Simulation summary

MgCaRb2Sb2 [No. 115] / LDA / V/N: 35 A^3/atom